compound, space group, case, method, remark, result, measured
Cd4Hg2Se3Te3, P3m1, "Sb substituting for Hg (next to 1 Se and 3 Te), 1 in 6", DFT (PBEsol), doubtful, substitutional energy 1.57 eV, -
PbCd3Se2Te2, Amm2, -, SCAN, -, harmonic mean of the directional hole effective masses 0.684 m0, -
beta-GaS, -, "Ta-on-Ga substitution, substitution level 1/16", GW (G0W0@r²SCAN), -, computed largest energy gap near the Fermi level 0.722 eV; computed electronic gap between occupied and empty levels 0.620 eV, undoped GaS (P63/mmc): band gap 2.5 eV
ZrPd2Sb, P63/mmc, "As-on-Sb substitution, substitution level 1/8", AM05, -, average DOS within approximately ±0.4 eV of the Fermi level 0.562 states/eV per atom, -
CsVN2, Fd-3m, "Ta-on-vanadium substitution, substitution level 1/8", r²SCAN+rVV10, -, computed largest energy gap near the Fermi level 0.888 eV; computed electronic gap between occupied and empty levels 0.888 eV, -
Y2C3N6, C2/m, "Ga substituting for C (site 1 of 2), 1 in 9", HSE06 hybrid DFT, -, substitutional energy 3.87 eV, -
FeCo3 (100) surface, I4/mmm, 5.2 Å thick layer, DFT-LDA, -, magnetic moment 1.97 μ_B/atom, -
Pt3AgCu8, -, "(001) film, approx. thickness: 13 Å, orientation: {111} (parent cubic basis)", HSE06 hybrid DFT, doubtful, average DOS within approximately ±0.2 eV of the Fermi level 0.236 states/eV per atom, -
CrPt5, Cmmm, -, MS-PBEl, -, average DOS within approximately ±0.2 eV of the Fermi level 1.213 states/eV per atom; degree of spin polarisation around E_F 32.59 %; largest single-site spin moment (m_max) 2.858 μ_B, -
In4Ga4As3Sb5, Cm, -, r2SCAN meta-GGA, -, formation enthalpy -0.27 eV/atom, -
GaFe3N4, P-43m, -, DFT (PBEsol), -, compression modulus 256 GPa, -
La2AgCu3Al4, P-4m2, "neutral La-on-Cu antisite (4-fold site), 30-atom cell, from the pure elements", PET-OMAD-S (machine-learned potential), -, energy of formation 0.53 eV, -
NiAg11Sn4, Pmm2, "Au substituting for Ag (site 1 of 7), 1 in 22", r²SCAN+SOC, doubtful: it includes the strain energy of another functional's geometry, substitutional energy -0.21 eV, -
NiCuAg5Zn, Pmmm, -, r2SCAN meta-GGA, -, formation enthalpy 0.11 eV/atom, -
YMg7C8N16, C2/m, two dopants in close proximity, OFR2, doubtful: it includes the strain energy of another functional's geometry, pairwise interaction energy ΔE_int (positive = repulsive) -0.370 eV, -
YSc2Cu, Cmcm, "(110) surface, 8.5 Å film", DFT (PBEsol), -, average DOS within approximately ±0.2 eV of the Fermi level 1.425 states/eV per atom, -
Hf3C2Sn MAX phase, -, "neutral Sn vacancy, supercell of 36 atoms", DFT (PBEsol), -, average DOS within approximately ±0.4 eV of the Fermi level 0.324 states/eV per atom, -
BaPbHgO2Br2, Cm, "(010) surface, 6.2 Å film", HSE06 hybrid DFT, -, electron affinity χ 2.28 eV, -
Pd4Au5, -, "(001) film, about 12 Å thick ({100} on the underlying cubic axes), with Ag for the outermost Au", DFT (PBEsol), -, average DOS within approximately ±0.2 eV of the Fermi level 0.701 states/eV per atom, -
Y2Mn2Ga2B, C2/m, -, r²SCAN+rVV10, -, formation enthalpy -0.31 eV/atom, -
NaScGe2O6 pyroxene (001) surface, -, 8.0 Å thick layer, HSE06 hybrid DFT, -, electron affinity χ 3.37 eV, -
Ni3Fe (11-20) surface, R-3m, 7.4 Å thick layer, HSE12s, "doubtful: the run may have ended in a false, metastable or unconverged electronic or spin state", vacuum work function 4.14 eV, -
RhAuCu4, F-43m, "neutral Au vacancy, supercell of 24 atoms", DFT (PBEsol), -, average DOS within approximately ±0.4 eV of the Fermi level 0.502 states/eV per atom, -
MgPt2Ga, P4/mmm, "neutral Pt vacancy, 32-atom cell", r²SCAN+SOC, -, average DOS within approximately ±0.4 eV of the Fermi level 0.268 states/eV per atom, -
LaNi9In2 (100) surface, P4/mbm, 12.3 Å thick layer, r²SCAN+rVV10, -, vacuum work function 4.54 eV, -
TaCo2, Fd-3m, "W-on-Ta substitution, substitution level 1/8", HSE06 hybrid DFT, doubtful, net spin magnetization integrated over the cell 30.87 μ_B, -
YSc3In2N6, P-3m1, "neutral interstitial H, 36-atom supercell, referenced to the pure elements", DFT (PBEsol), -, energy of formation 1.05 eV, -
1T-PtS2, P-3m1, "Bi substituting for S, 1 in 18", r²SCAN+D3(BJ), "doubtful: the k-mesh, or the interpolation on it, may be too coarse", unit-cell parameter c 5.178 Å; relative variation of the volume per atom 1.956 %, -
B4P3As (11-20) surface, P3m1, 4.8 Å thick layer, HSE06 hybrid DFT, -, ionisation energy 6.22 eV, -
TiS3, P21/m, "Zr-on-Ti substitution, substitution level 1/8", PET-MAD-S 1.6+D3(BJ) (machine-learned potential), -, substitutional energy -0.99 eV, -
ordered InTe0.25Se0.5S0.25, Pm, -, HSE06+D3(BJ), -, computed largest energy gap near the Fermi level 1.014 eV; computed electronic gap between occupied and empty levels 1.014 eV, -
Sc3Mn2PdGe3 (010) surface, Amm2, 11.3 Å thick layer, HSE03, not the ground state, average DOS within approximately ±0.2 eV of the Fermi level 0.422 states/eV per atom; degree of spin polarisation around E_F 19.76 %; largest single-site spin moment (m_max) 4.133 μ_B, -